Y3GaSi (No. 26); r²SCAN; energy of formation -0.72 eV/atom
NbTc2Sb (Fm-3m); r²SCAN+rVV10; energy of formation -0.28 eV/atom
MnFe2S4 (No. 160); r²SCAN; energy of formation -0.67 eV/atom
NaNi2AlO6 (No. 10); r²SCAN+rVV10; energy of formation -1.73 eV/atom
TaSbO3 (No. 2); r²SCAN+D4; energy of formation -2.29 eV/atom
La6YPd3 (P63mc); GGA-PBE; energy of formation -0.52 eV/atom
AcCdTl (No. 189); GGA-PBE; energy of formation -0.35 eV/atom
MnSeI (Pmmn); r²SCAN+rVV10; energy of formation -0.68 eV/atom
LaAcNi2O6 (R32); r²SCAN; energy of formation -2.48 eV/atom
GdFe(NH2)6 (No. 2); r²SCAN+rVV10; energy of formation -0.42 eV/atom
MgHSCl (No. 186); r²SCAN+rVV10; energy of formation -1.29 eV/atom
SrZrN2 (No. 129); HSE; energy of formation -1.41 eV/atom
Co2Mn2O3S (No. 5); r²SCAN; energy of formation -1.32 eV/atom
NbMo2Rh (No. 131); r²SCAN; energy of formation -0.08 eV/atom
CsAuHg (P4/nmm); r²SCANh; energy of formation -0.29 eV/atom
MnAsO4 (No. 15); r²SCAN; energy of formation -1.64 eV/atom
BaSrPtH6 (No. 41); r²SCAN; energy of formation -0.66 eV/atom
Tl2Cd2Te3 (Pnnm); r²SCAN; energy of formation -0.45 eV/atom
ThCr2Si2-type BaRu2As2 (No. 139); GGA-PBE; energy of formation -0.69 eV/atom
Zn2Sn2AsP3 (No. 160); r²SCAN; energy of formation -0.22 eV/atom
YTe (No. 194); GGA-PBE; energy of formation -1.36 eV/atom
Hf(CN2)2 (No. 139); HSE; energy of formation -0.29 eV/atom
CsPaF6 (No. 67); GGA-PBEsol; energy of formation -3.64 eV/atom
Cs2TlAgF6 (Fm-3m); r²SCAN+rVV10; energy of formation -2.36 eV/atom
FeVO3(OH) (No. 9); r²SCAN+U; energy of formation -1.87 eV/atom
Nb2MoB4 (No. 71); r²SCAN; energy of formation -0.64 eV/atom
AlSi2P5 (No. 59); r²SCAN; energy of formation -0.21 eV/atom
CsClO4 (No. 63); r²SCAN; energy of formation -0.75 eV/atom; vs observed: CsClO4 (orthorhombic, Pnma): formation enthalpy -103.86 kcal/mol (298 K)
CsNbTe3 (No. 20); r²SCAN; energy of formation -0.80 eV/atom
AuTaCl7 (C2); r²SCAN+D4; energy of formation -1.22 eV/atom
Y3Pt2AuPb3 (I-4m2), no spin; r²SCAN; energy of formation -0.93 eV/atom
Ag2InGaS4 (No. 82); r²SCANh; energy of formation -0.64 eV/atom